{"compound": "ReCu4In", "space_group": "F-43m", "system": "on the lattice of MnCu4In", "method": "PET-OMat-S (machine-learned potential)", "lowest q = 0 optical phonon frequency ν_opt (minus sign if imaginary) [cm^-1]": 64.80}
{"compound": "HfZnBi", "space_group": "I4/mmm", "method": "HISS+SOC", "calculated band-gap energy [eV]": 0.00}